Calculated properties

Within ΔSCF r2SCAN with transition dipole from the orbitals, the charge-neutral OV centre in cubic (3C) SiC subjected to (+1, +1, −1)% strain is found to have a spontaneous emission lifetime of 34.0 ns.

Within r2SCAN ΔSCF energy and orbital transition dipole, with a fixed refractive index, hBN with C on B(-1,0) B(0,0) B(1,0) B(1,1) N(-1,-1) N(0,-1) N(1,0) and Be on B(0,1) at (0, +1)% strain is found to have a spontaneous emission lifetime of 1.51 ns.

the NV⁻ defect in diamond strained by (−0.4, −0.4, 0)% was studied in ΔSCF r2SCAN with transition dipole from the orbitals, where its spontaneous emission lifetime equals 19.6 ns.

Within ΔSCF r2SCAN with transition dipole from the orbitals, NV (charge state −1, cap = 2 × Ge, back = C) in zinc-blende SiC with strain components (−2%, −2%, −0.5%) is found to have a spontaneous emission lifetime of 42.8 ns.